{"formula": "Ti6CuGa2", "sg": "P-62m", "case": "(10-10) surface, 18.8 Å film", "xc": "HSEsol", "calculated band gap Eg [eV]": 0.00}
{"formula": "Co₄NiAl₃(112̄0)", "sg": "No. 160", "case": "5.2 Å slab", "xc": "DFT-PBEsol", "calculated band gap Eg [eV]": 0.00}
{"formula": "TlAsSe3", "sg": "P21", "case": "(100) surface, 14.3 Å film", "xc": "HISS", "calculated band gap Eg [eV]": 1.64}
{"formula": "PdSe₆I₂", "sg": "No. 2", "xc": "HSE06+D3", "calculated band gap Eg [eV]": 1.64}